{"compound": "the gas-phase dissociative electron attachment e⁻ + CH2FCF3 → CF3 + CH2F⁻", "system": "parent molecule: 1,1,1,2-tetrafluoroethane", "method": "B2GP-PLYP-D3(BJ)//ωB97X-D3(BJ)", "remark": "not checked against measurements", "thermodynamic energy threshold E_thr at 0 K [eV]": 3.94}
{"compound": "solid-phase Ta₂I₁₀", "system": "molecular solid, space group P-1, 1 formula unit in the primitive cell, assumed isostructural with the niobium analog", "method": "rev-vdW-DF2", "remark": "the crystal's vibrations may need more k-points", "lowest optical phonon frequency ω_opt(Γ) [cm^-1]": 28}
{"compound": "Co segregant at the coincidence interface between Cu(111) and β-Si₃N₄(0001)", "system": "lowest-energy interstitial site, 1 solute per 0.50 nm², 9:1 surface-cell coincidence, twist 0°, Si₃N₄ strain -0.3% and -0.3%", "method": "r2SCAN", "remark": "not checked against measurements; an idealized interface, with no sites tried inside the Si3N4", "dopant or impurity segregation energy, bulk Cu substitutional site as zero (negative if trapped) [eV]": 0.44}
{"compound": "bare Mo(110)", "system": "tetrakis(dimethylamido)molybdenum adsorbed, 1.12 nm² cell", "method": "transition-state theory on rev-vdW-DF2//r2SCAN+rVV10", "remark": "this method missed its lab check on desorption; the adsorbed molecule has a nearly broken bond", "k_B T² d ln k_des/dT for molecular desorption at 250 °C [eV]": 3.86, "log10[k_des,mol (s⁻¹)] at 150 °C": -23.8, "log10[k_des,mol (s⁻¹)] at 250 °C": -15.0, "log10[k_des,mol (s⁻¹)] at 350 °C": -9.1, "log10[k_des,mol (s⁻¹)] at 450 °C": -4.8}
{"compound": "α-quartz silicon dioxide", "space_group": "P3₂21, no. 154", "system": "Ge_{Si}-Oᵢ pair, charge +2, spin 1, about C1 symmetry, nucleus: O with 1 Si at 1.64 Å and 1 Ge at 1.72 Å, 2.61 Å from the atom with the most spin", "method": "r2SCAN on HSE06 geometries", "remark": "in a test radical the isotropic part was over 25% off the all-electron value", "¹⁷O Fermi contact term [MHz]": -4.07, "anisotropic ¹⁷O hyperfine coupling constant b (A∥ = a + 2b) [MHz]": -2.40}
{"compound": "Al₀.₂₅Ga₀.₇₅N capped with Si₃N₄ on its polar surfaces", "system": "N atom (bonded to 1 H at 1.02 Å, 2 Si at 1.82 Å and 1 Ga at 2.01 Å; bonded to the added H; 1.2 Å into the amorphous Si3N4 from the interface at the metal face (0001) of Al0.25Ga0.75N) at interstitial H (charge +1; 1.5 Å into the amorphous Si3N4 from the interface at the metal face (0001) of Al0.25Ga0.75N) in a stack", "method": "PBEsol ΔSCF on HSE06 geometries", "remark": "atoms' shifts narrowly missed their lab check; one small model of the interface", "N 1s core-level shift relative to the same atom in the defect-free structure [eV]": 2.61, "initial-state N 1s binding energy shift relative to the same atom in the defect-free structure [eV]": 2.34, "final-state contribution to the N 1s core-level shift relative to the same atom without the defect [eV]": 0.27}
{"compound": "freestanding (001)-oriented tetragonal ZrO₂ (P42/nmc) thin film with a thickness of 8 cation layers", "system": "pristine surface, indexed using lattice parameters 3.6, 3.6 and 5.2 Å", "method": "one-shot HSE06 on r2SCAN+rVV10 orbitals and geometries", "remark": "not checked against measurements", "surface energy per unit area (mean of both faces) [J/m2]": 1.27, "E_rel (reference: bulk monoclinic P21/c) [meV per cation]": 352.8, "E_rel of the parent crystal (reference: bulk monoclinic P21/c) [meV per cation]": 96.6}
{"compound": "intermediate in the aqueous cleavage of the Si-C bond of Si(OH)3-CH2SiH3 (a cluster model of SiC or SiCO) by OH⁻", "system": "1 further explicit water, etchant at 1 mol/L, associative path; at this point: adduct", "method": "B3LYP-D4/C-PCM", "Si–C(leaving group) distance [Å]": 1.895}